DFT results

r2SCAN+rVV10 run on clean Si(001)-2×1 with rebonded SB steps, reaction SbH3(g) → SbH2* + H* (dissociative adsorption) at the two atoms of the upper terrace's last dimer (bare Si and bare Si), 4.73 nm² cell (remark: the steps were kept buckled, though a level form with spins is lower in some methods) finished: ZPE contribution to the overall reaction energy, from the separated reactants to the product = 0.08 eV